{"compound": "S segregated to the Σ75 (3 -4 0)/(2 -11 10) asymmetric grain boundary (52.2°) in fcc Cu", "system": "lowest arrangement found, 8.34 solute atoms per nm²", "method": "LAK + Landauer transport", "remark": "the same calculation in r2SCAN missed its lab check on pure metals' clean boundaries; the solute changed the boundary's structure; a lower structure may exist", "specific resistance added to the clean boundary's [fΩ m²]": 1.507, "specific resistance [fΩ m²]": 1.71, "mean electron reflection probability [%]": 66.6, "Landauer conductance per area [×10¹⁵ S/m²]": 0.3897}
{"compound": "O at the asymmetric 33.6° grain boundary (-2 -13 5)/(-3 -3 2) (Σ33) in bcc Mo", "system": "lowest arrangement found, 2.86 solute atoms per nm²", "method": "PBEsol + Landauer transport", "remark": "the same calculation in r2SCAN missed its lab check on pure metals' clean boundaries", "specific resistance added to the clean boundary's [fΩ m²]": 0.124, "specific resistance [fΩ m²]": 0.937, "mean electron reflection probability (incident from the (-2 -13 5) grain) [%]": 54.4, "mean electron reflection probability (incident from the (-3 -3 2) grain) [%]": 53.6, "Landauer conductance per area [×10¹⁵ S/m²]": 0.5768}
{"compound": "O at the Σ7 (21-30)[0001] symmetric tilt grain boundary in hcp Ru", "system": "interstitial, 1.64 solute atoms per nm²", "method": "r2SCAN + Landauer transport", "remark": "this method missed its lab check on pure metals' clean boundaries", "specific resistance added to the clean boundary's [fΩ m²]": 0.128, "specific resistance [fΩ m²]": 0.704, "mean electron reflection probability [%]": 50.8, "Landauer conductance per area [×10¹⁵ S/m²]": 0.7218}
{"compound": "Σ5 (310)[001] symmetric tilt GB in CsCl-type NiAl with Cu on Ni sites", "system": "1.29 solute atoms per nm²", "method": "PBEsol + Landauer transport", "remark": "the same calculation in r2SCAN missed its lab check on pure metals' clean boundaries; may not be converged", "specific resistance added to the clean boundary's [fΩ m²]": 0, "specific resistance [fΩ m²]": 0.556, "mean electron reflection probability [%]": 35.9, "Landauer conductance per area [×10¹⁵ S/m²]": 0.6453}
{"compound": "S at the Σ11 (113)[1-10] symmetric tilt grain boundary in fcc Ir", "system": "substituting for Ir, 8.16 solute atoms per nm²", "method": "PBEsol + Landauer transport", "remark": "the same calculation in r2SCAN missed its lab check on pure metals' clean boundaries; may not be converged", "specific resistance added to the clean boundary's [fΩ m²]": 0.508, "specific resistance [fΩ m²]": 0.787, "mean electron reflection probability [%]": 61.7, "Landauer conductance per area [×10¹⁵ S/m²]": 0.7849}
{"compound": "interstitially C-doped Σ5 (310)[001] STGB in Al3Sc (AuCu3 type)", "system": "0.95 solute atoms per nm²", "method": "LAK + Landauer transport", "remark": "the same calculation in r2SCAN missed its lab check on pure metals' clean boundaries; may not be converged", "specific resistance added to the clean boundary's [fΩ m²]": 0.2, "specific resistance [fΩ m²]": 2.01, "mean electron reflection probability [%]": 53.7, "Landauer conductance per area [×10¹⁵ S/m²]": 0.2675}
{"compound": "Σ5 (310)[001] symmetric tilt GB in CsCl-type RuAl with Si on Al sites", "system": "1.18 solute atoms per nm²", "method": "r2SCAN + Landauer transport", "remark": "this method missed its lab check on pure metals' clean boundaries; may not be converged", "specific resistance added to the clean boundary's [fΩ m²]": 0.080, "specific resistance [fΩ m²]": 2.47, "mean electron reflection probability [%]": 76.3, "Landauer conductance per area [×10¹⁵ S/m²]": 0.3093}
{"compound": "substitutional Cl on Si sites at the (113) twin boundary in C54 TiSi2", "system": "1.4 solute atoms per nm², with a the shortest axis and c the longest", "method": "r2SCAN + Landauer transport", "remark": "this method missed its lab check on pure metals' clean boundaries; may not be converged", "specific resistance added to the clean boundary's [fΩ m²]": 0.4, "specific resistance [fΩ m²]": 2.07, "mean electron reflection probability [%]": 55.4, "Landauer conductance per area [×10¹⁵ S/m²]": 0.2678}
{"compound": "O in fcc Rh (at the Σ3 (112)[1-10] STGB)", "system": "interstitial, 1.41 solute atoms per nm²", "method": "PBEsol + Landauer transport", "remark": "the same calculation in r2SCAN missed its lab check on pure metals' clean boundaries; the functionals differ widely on the added resistance; may not be converged", "specific resistance added to the clean boundary's [fΩ m²]": -0.014, "specific resistance [fΩ m²]": 0.372, "mean electron reflection probability [%]": 46.1, "Landauer conductance per area [×10¹⁵ S/m²]": 1.239}
{"compound": "Cl_Ni substitutional defect at the (011) twin boundary of MnP-type NiSi", "system": "3.01 solute atoms per nm²", "method": "PBEsol + Landauer transport", "remark": "the same calculation in r2SCAN missed its lab check on pure metals' clean boundaries; may not be converged", "specific resistance added to the clean boundary's [fΩ m²]": 0.69, "specific resistance [fΩ m²]": 2.47, "mean electron reflection probability [%]": 58.5, "Landauer conductance per area [×10¹⁵ S/m²]": 0.2369}
{"compound": "P at the Σ7 (321) symmetric tilt boundary with a [-111] tilt axis in bcc tungsten", "system": "interstitial, 5.32 solute atoms per nm²", "method": "PBEsol + SOC + Landauer transport", "remark": "the same calculation in r2SCAN missed its lab check on pure metals' clean boundaries; may not be converged", "specific resistance added to the clean boundary's [fΩ m²]": 0.74, "specific resistance [fΩ m²]": 2.03, "mean electron reflection probability [%]": 61.1, "Landauer conductance per area [×10¹⁵ S/m²]": 0.3017}